Simulation summary

Task: estimate the PBEsol result for a 2D SiGeSeTe sheet with the SnS prototype structure, Si and Se on the upper face and Ge and Te on the lower face (structural relaxation initialized in a polar state) (remark: not checked against measurements; another form is lower than the polar one).
Answer: E$_v$ vs. top-surface vacuum level -4.291 eV and conduction band edge with respect to the vacuum level above the slab -3.769 eV

Q: What does r2SCAN on HSE06 geometries give for the $\mathrm{Al_{Si}}$–$\mathrm{C_{Si}}$ complex in 4H-carborundum (4H polytype, charge 0, spin 1/2, on the quasi-cubic site of Si and the quasi-cubic site of Si, about C1 symmetry, nucleus: Si with 4 C at 1.87 to 1.94 Å, 1.94 Å from the atom with the most spin) (remark: the isotropic part lacks core polarization)?
A: The isotropic hyperfine constant a(²⁹Si) is 24.6 MHz and the ²⁹Si anisotropic HFCC A$_{aniso}$ (A∥ = A$_{iso}$ + 2A_aniso) is -1.88 MHz.

Task: estimate the r2SCAN ΔSCF on HSE06 geometries result for an Al atom (bonded to 5 O at 1.83 to 1.95 Å and 1 F at 2.10 Å; bonded to the added F; 2.3 Å into the amorphous Al2O3 from the interface) at a Ga dangling bond (backed by two As and one O) with added F (charge 0; at the interface) in a stack of Al2O3 on cation-terminated In0.5Ga0.5As(001) (remark: atoms' shifts narrowly missed their lab check; one small model of the interface; the alloy is an ordered stand-in; the frozen core made Al's shifts 12% off in test molecules).
Answer: Al 2p chemical shift from the average binding energy in the bulk-like region of the amorphous Al$_2$O$_3$ in the absence of the defect -0.30 eV

Task: estimate the PBEsol result for the band of the O-H stretch of hydrogen-bonded OH bonded to two Al (one mode per cell) at the reacting site after the step O-H* + RuCp2 → O-Ru(C5H5)* + CpH on hydroxyl-terminated α-Al$_2$O$_3$(0001) (15.3 μ-OH/nm²) (1.4 nm² supercell) (remark: such values missed their lab check in r2SCAN+rVV10; the product may have lower forms).
Answer: ν̃_harm 3556 1/cm

Task: estimate the r2SCAN+rVV10 result for a shorted capacitor of tetragonal (P4mm) PbTiO3 (001) between NbO2-ended SrNbO3(001) electrodes (17 cation planes thick, ending in PbO, cubic perovskite SrNbO3 strained to fit the film, started as one domain, polarity named as it started, planes counted from the interface that the polarization points away from) (remark: not checked against measurements; the film split into two opposed domains, so its polarization and field are only means; the relaxation didn't fully converge).
Answer: out-of-plane polar displacement of cations relative to anions in cation layer 1 0.60 Å, out-of-plane polar displacement of cations relative to anions in cation layer 2 0.37 Å, out-of-plane polar displacement of cations relative to anions in cation layer 3 0.47 Å, out-of-plane polar displacement of cations relative to anions in cation layer 4 0.32 Å, out-of-plane polar displacement of cations relative to anions in cation layer 5 0.38 Å and out-of-plane polar displacement of cations relative to anions in cation layer 6 0.25 Å

Q: What does rev-vdW-DF2 give for Co(CH$_2$CHCH$_2$)(CO)$_3$* → Co(CO)$_3$* + CH$_2$CHCH$_2$* on CH$_3$-precovered (5.1 nm⁻²) Co/Si-terminated CoSi(100) (1.56 nm² surface supercell) (remark: this method missed its lab check on clean surfaces' barriers; the barrier may be too high, as the path starts above the reactants' lowest state)?
A: The forward activation barrier from the adsorbed reactant is 1.70 eV, the transition-state level on the energy profile, with the gas-phase reactant as zero is 0.48 eV and the change in transition-state energy from the clean surface, with both energies relative to the gas is 1.32 eV.

Q: What does HSE06 on r2SCAN geometries give for a Ga atom (bonded to 4 O; 3.71 Å from the defect) at interstitial H (charge -1; as H on metal; nearest metals In at 1.9 Å, In at 2.0 Å, Ga at 3.2 Å, Ga at 3.2 Å and In at 3.5 Å) in amorphous In-Ga oxide (In:Ga = 1:2) (remark: such values missed their lab check; a learned potential made the glass; usually not the lowest form at this charge; includes a lasting rearrangement of the glass)?
A: The C_Q (e²qQ/h) of ⁷¹Ga is 23.4 MHz.

Q: What does r2SCAN give for a carbon dangling bond (three silicon neighbors) with added chlorine near the interface between Al$_2$O$_3$ and the (0001) face of 4H-SiC (1.1 Å deep in 4H-SiC, interface 2, C-face (000$\bar{1}$) 4H-SiC/Al$_2$O$_3$) (remark: one site in one model; the site was built around H, so may be tight; a lower structure may be missing; the passivant doesn't stay bonded at the defect; the defect moves or rebonds away from this site; its depth differs with its charge; not checked against measurements)?
A: The reaction energy of defect passivation against molecular Cl$_2$, with the Fermi level half the band gap above the 4H-SiC valence band edge (positive if endothermic, negative if exothermic) is -0.01 eV and the passivation energy ΔE$_{pass}$ with HCl as precursor and 1/2 H$_2$ as by-product (negative = exothermic), E$_F$ at midgap of 4H-SiC is 0.95 eV.

Q: What does ωB97M-V/SMD//B3LYP-D4 with no outer waters give for aqueous [WOF2(OH)3]²⁻ (octahedral, doublet)?
A: The intrinsic atomic orbital (IAO) charge of the W atom is 1.95 e, the average net charge per F ligand from IAO population analysis is -0.70 e, the IAO atomic charge of the oxido ligand is -0.83 e, the IAO group charge averaged over the hydroxide ligands is -0.57 e, the intrinsic atomic orbital (IAO) charge of the most positive hydrogen is 0.381 e and the spin population ρ$_s$(W) is 0.95.

Q: What does RPBE on r2SCAN geometries give for iridium impurity atoms dissolved in tantalum(IV) carbide (No. 225) (Δμ$_i$ ≤ 0 and vacancy E$_f$ ≥ 0 as the only bounds on the rich limits, no limits from other compounds) (remark: the same calculation in r2SCAN missed its lab check)?
A: The Ta-rich equilibrium activation enthalpy of diffusion via V_Ta, with its most stable site as the zero of energy is 6.55 eV, the Q (V_C mechanism, equilibrium, Ta-rich, from the most stable site) is 3.71 eV, the Q (V_Ta mechanism, equilibrium, C-rich, from the most stable site) is 6.14 eV and the C-rich equilibrium activation enthalpy of diffusion via V_C, with its most stable site as the zero of energy is 4.96 eV.

Q: What does harmonic transition-state theory on r2SCAN+rVV10//rev-vdW-DF2 give for the reaction H2O2* → OOH* + H* on Rh(111) precovered with 6.0 Cl per nm² (1.01 nm² cell) (remark: the same calculation in rev-vdW-DF2 missed its lab check on clean surfaces' barriers; any barrier to entering the layer is left out; the slab's lower magnetic state isn't used)?
A: The log10(reaction probability per collision from the gas) at 300 °C, site blocking by the layer ignored is -1.8.

Task: estimate the r2SCAN+rVV10 result for Na-doped m-Hf$_{0.5}$Zr$_{0.5}$O$_2$ (P21/c), 6.25 cat% Na, with 4.69% compensating O vacancies (no applied stress, one SQS realization with cell contents Hf$_{15}$Zr$_{15}$Na$_2$O$_{61}$).
Answer: effective coordination number of Na 5.2, mean interatomic distance from Na to its bonded neighbors 2.263 Å, effective coordination number of Hf 6.5, mean interatomic distance from Hf to its bonded neighbors 2.118 Å, effective coordination number of Zr 6.4 and mean interatomic distance from Zr to its bonded neighbors 2.129 Å